Computed values

With hybrid DFT (HSE06), we obtain for a strontium-on-gallium substitution in gallium nitride (GaN) (charge 0, spin 1/2, about Cs symmetry, nucleus: Ga with 4 N at 1.93 to 1.95 Å, 4.61 Å from the atom with the most spin, mean of 2 alike) a CQ(⁶⁹Ga) of -5.07 MHz, an asymmetry parameter η of 0.67, a spin-up minus spin-down electron count in the atom's Voronoi cell of 0.004 electrons, an integrated p spin density inside the atomic PAW sphere of 0.004 electrons and an integrated d spin density inside the atomic PAW sphere of 0.001 electrons.

Calculations on InGaZnO4 (R3m) with Ta on 11.1% of the Ga sites (1.4×10²¹ cm⁻³) (crystal with Ga and Zn in separate layers, periodic array of neutral dopants, at the undoped r2SCAN lattice, site symmetry m, no spin-orbit coupling) with HSE06 on r²SCAN geometries (remark: not checked against measurements) yield a calculated bandgap of the undoped material of 2.995 eV.

With PBEsol ΔSCF on r²SCAN+rVV10 geometries, we obtain for a surface W atom (bonded to 10 W, and to C of the adsorbate; level with the adsorbate-free surface's top heavy atom; one of 2 alike) beside the adsorbed product of the step AlMe2* → AlMe* + Me* (earlier: AlMe3 monomer dissociates at its bond to Me) on clean W(110) (areal coverage of 0.88 per square nanometer) (remark: its lab check passed, but had no case like this; the product may have lower forms) a BE(W 4f7/2) relative to the Fermi edge with single-line experimental calibration of 31.20 eV and a W 4f7/2 core-level shift with respect to the substrate line of -0.19 eV.

With hybrid DFT (HSE06), we obtain for a pair made of a calcium-on-aluminum substitution and a scandium-on-aluminum substitution in aluminum nitride (AlN) (charge +1, spin 1, about Cs symmetry, nucleus: Al with 4 N at 1.85 to 1.94 Å, 1.94 Å from the atom with the most spin, mean of 2 alike) (remark: the isotropic part lacks core polarization) a smallest-magnitude principal value of the ²⁷Al hyperfine tensor of -9.98 MHz, an intermediate-magnitude principal value of the ²⁷Al hyperfine tensor of -11.2 MHz and a largest-magnitude principal value of the ²⁷Al hyperfine tensor of -11.6 MHz.

Calculations on the Mo(110)/w-Al₀.₆₇Sc₀.₃₃N(0001)/Mo(110) capacitor in short circuit (8 cation planes thick, ordered alloy with zigzag chains of the rarer cation, bcc Mo strained to fit the film, abrupt single-domain model, with W in place of the metal of the electrode's first plane at its top interface, polarized away from the top interface) with r²SCAN+rVV10 (remark: not checked against measurements) yield a Pz(film center)/Pz(bulk) of 103 %.

With DD-PBE0 on HSE06 geometries, we obtain for La on Hf's site next to Sc on Hf's site in HfZrO4 (Pc) (polar orthorhombic phase, Hf and Zr in alternate (001) planes, charge -1, spin 1/2, about C1 symmetry, nucleus: Hf with 7 O at 2.05 to 2.20 Å, 3.12 Å from the atom with the most spin) (remark: this charge is never the stable one) a spin-up minus spin-down electron count in the atom's Voronoi cell of -0.005 electrons.

Calculations on a pair made of a carbon-on-oxygen substitution and the copper interstitial in low quartz (silica) (spin-polarized, total moment 1 μB at charge state +2 and 2 μB at charge state +1) with hybrid DFT (HSE06) (remark: may be a broken-symmetry spin state; the spin is unsure; such values missed their lab check) yield a Franck–Condon relaxation energy in charge state +2 after a vertical transition from charge state +1 of 1.12 eV and a Franck–Condon relaxation energy in charge state +1 after a vertical transition from charge state +2 of 1.13 eV.

With rev-vdW-DF2, we obtain for adsorbed CH₂C(CH₂)N on NiSi(111) (mixed Ni/Si termination, Ni precoverage 2.6 nm⁻²) (surface cell area 1.16 nm²) a net adsorbate charge (Bader partitioning of the electron density) of -1.97 e, a change in work function due to adsorption of -0.42 eV and a highest unscaled harmonic adsorbate frequency ω_max of 3121 1/cm.

Calculations on a free-standing 3.01 nm thick (0001) film of Ti (P63/mmc) (13 atomic layers, 300 K, current along [1-100]) with PBEsol on rescaled r²SCAN geometries (remark: not checked against measurements; functionals differ widely on its moments) yield a ballistic conductance per unit width of 27.9 G₀/nm, a ballistic conductance per unit cross-sectional area of 0.727 ×10¹⁵ S/m², a per-area ballistic conductance ratio (G/A)/(G/A)_bulk of 1.15, a conductivity relative to bulk at the same constant relaxation time of 0.975 and a majority-spin ballistic conductance fraction G_maj/(G_maj + G_min) of 50 %.

With r²SCAN+rVV10, we obtain for the reaction Si-N + H2 → Si-H + H-N of one molecule with one Si-N bond in glassy Hf₂Si₂O₅N₂ (at one 1.68 Å bond picked for a low transition state, with the attacked Si bonded to 2 O and 2 N, and the leaving N to 2 Si and 1 Hf at angles of 121° and 128° to the bond, in the product) (remark: a learned potential made the glass; other bonds change too; the attacked bond doesn't fully break) a leaving-group distance d(Si–N_lg) at the attacked Si of 1.87 Å, an internuclear distance r between the target silicon and the molecule's hydrogen atom that attacks it of 1.64 Å, a distance between the attacking H of the molecule and the transferred H of 2.68 Å and a distance between the leaving-group nitrogen and the transferring hydrogen of 1.03 Å.

With harmonic transition-state theory on RPBE//rev-vdW-DF2, we obtain for the elementary step RhCl(CO)₂* → RhCl(CO)* + CO* over the Al/Rh termination of RhAl(110) after deposition of 15.8 Al atoms per nm² (surface cell area 1.01 nm²) (remark: the barrier may be far too high, as the path may not begin at the reactant's lowest pose; the saddle has no imaginary mode on a rigid slab; the surface itself rearranges; may be too fast, as any rise to the separated fragments isn't counted) a log₁₀ of the surface reaction probability per collision from the gas phase at 300 °C of 0.0.

With r²SCAN on HSE06 geometries, we obtain for a niobium-on-silicon substitution in zinc-blende Si₀.₅Ge₀.₅ (an ordered alloy, charge -1, spin 1, about Td symmetry, nucleus: Nb with 4 Ge at 2.53 Å, part of the defect and with the most spin) (remark: transition-metal guests' couplings missed their lab check; much of the isotropic part may be the PAW potential's error; the PAW potential put a test molecule's isotropic part far off; the orbital term is left out, and may be large; in a test radical the isotropic part was over 25% off the all-electron value) an isotropic HFCC of niobium-93 of -4.18 MHz.

Calculations on a pair made of silicon on the hafnium site and the hydrogen interstitial in hafnium silicate (HfSiO₄) (I4₁/amd) (charge +2, spin 1/2, about C1 symmetry, nucleus: O with 1 Si at 1.58 Å, 1 H at 1.81 Å and 1 Hf at 2.10 Å, 2.55 Å from the atom with the most spin) with DD-PBE0 on HSE06 geometries yield a Fermi contact hyperfine coupling a_iso of ¹⁷O of -9.90 MHz, a ¹⁷O anisotropic HFCC A_aniso (A∥ = A_iso + 2A_aniso) of -11.1 MHz, a nuclear quadrupole coupling constant of ¹⁷O of -3.09 MHz and a spin-up minus spin-down electron count in the atom's Voronoi cell of 0.062 electrons.

With DFT (r2SCAN), we obtain for monoclinic (P21/c) Hf0.5Zr0.5O2 with Gd on 12.5% of the cation sites and F on 6.25% of the anion sites (stress-free, one quasi-random Hf14Zr14Gd4O60F4 cell) (remark: not checked against measurements) a pseudocubic lattice parameter, shortest axis of 5.205 Å, a length of the middle pseudocubic axis of 5.234 Å and a max(apc, bpc, cpc) of 5.367 Å.

Calculations on the transition state of the gas-phase protolysis RhCl(CO)2 + CH3C(O)OH → Rh(CH3C(O)O)(CO)2 + HCl (singlet path) with ωB97X-D3(BJ) yield a forming H–Cl bond length of 1.33 Å and a MBO of the forming H–Cl bond of 0.83.

Calculations on an ordered monolayer of the alkyne C12H5F17 (C-H* + R-C≡CH → C-CH=CHR*, R = 1H,1H,2H,2H-perfluorodecyl) on H-terminated (111) face of diamond, one H on every top C atom (2.61 × 10¹⁴ molecules/cm², 1 per cell) with r²SCAN+rVV10 on rev-vdW-DF2 geometries (remark: not checked against measurements) yield an energy change per molecule on reaction of the gas with the uncoated surface (negative if energy is released) of -1.96 eV.

Calculations on the elementary step IrF₆* → IrF₅* + F* on NH-covered Ir(211) with 7.3 preadsorbed NH per nm² (surface cell area 1.09 nm²) with rev-vdW-DF2 (remark: this method missed its lab check on clean surfaces' barriers; the layer rearranges into a higher form than its reference, and a lower one may exist) yield an ETS − E(gas-phase reactant) of -2.44 eV.

With r²SCAN+rVV10, we obtain for the band of the rock of NH2 bonded to Si (the 2nd highest in wavenumber of 3 such; one mode per cell) at the reacting site after the step N-H* + Hf(NMe2)4 → N-Hf(NMe2)3* + HNMe2 on β-Si₃N₄(0001) with 6.0 NH₂/nm² and 6.0 NH/nm² (cell area 1.5 nm²) (remark: not checked against measurements; the product may have lower forms) a per-cell infrared absorption intensity for light polarized normal to the surface of 8.5 km/mol.

With PBEsol ΔSCF on r²SCAN+rVV10 geometries, we obtain for a surface Hf atom (bonded to 5 O, and to Cl of the adsorbate; 1.7 Å below the adsorbate-free surface's top heavy atom) beside reacted HfCl4 (split into Cl3Hf (on Hf and O) and Cl (on Hf)) on bare amorphous HfO2 (coverage 0.84 per nm²) (remark: its lab check passed, but had no case like this; one small patch, and a learned potential made the glass; other products may be lower; less sure for a transition metal in a compound) a Hf 4f7/2 core-level shift with respect to the substrate line of 0.24 eV.

Calculations on the Σ13 [001](510) symmetrical tilt grain boundary in fcc silver with r²SCAN + Landauer transport (remark: this method missed its lab check) yield a Sharvin-corrected specific resistance of 0.122 fΩ m², a mean electron reflectivity of 9.54 % and a Landauer–Büttiker conductance per unit area of 0.7852 ×10¹⁵ S/m².

With optB86b-vdW on r²SCAN geometries, we obtain for Sc migration by the vacancy mechanism in TiC (Fm-3m) (on Ti's site, paired with a vacancy of Ti) (remark: the same calculation in r2SCAN missed its lab check; an upper bound; a lower path may be missing) an activation energy of diffusion at a fixed vacancy concentration of 5.60 eV.

Calculations on BH₃* → BH₂* + H* on Rh(111) at an hfac precoverage of 1.3 nm⁻² (1.57 nm² cell, hfac: hexafluoroacetylacetonate) with harmonic transition-state theory on rev-vdW-DF2 (remark: this method missed its lab check on clean surfaces' barriers) yield a 200 °C forward rate constant, log10(k/s⁻¹) of 12.7, a 300 °C forward rate constant, log10(k/s⁻¹) of 12.9, a 400 °C forward rate constant, log10(k/s⁻¹) of 13.1 and a common logarithm of the rate constant of the back reaction in s⁻¹ per site, at 300 °C and unit coverages of 11.6.

Calculations on SiCl4 adsorbed on Ru/Si-terminated CsCl-type RuSi(110) precovered with 16.5 Ru per nm² (surface cell area 0.97 nm²) with rev-vdW-DF2 (remark: the program warned about an electronic state) yield a net adsorbate charge (Bader partitioning of the electron density) of 0.00 e, a change in work function due to adsorption of -0.99 eV and a highest unscaled harmonic adsorbate frequency ω_max of 599 1/cm.

With B3LYP-D4/C-PCM with 12 explicit outer waters, we obtain for aqueous [Ce(H2PO4)2(H2O)7]²⁺ (tricapped trigonal prismatic, singlet, ligand bound by 2 phosphoryl O, protonated at phosphoryl O ×4; ligand, in any protonation state: phosphate) a mean coordination bond length ⟨Ce–O(phosphoryl)⟩ of 2.218 Å, an average Ce–O distance to the coordinated water molecules of 2.547 Å, a number of H-bonds donated by the solute to the outer waters of 13 and a number of HOH···solute hydrogen bonds from the outer waters of 6.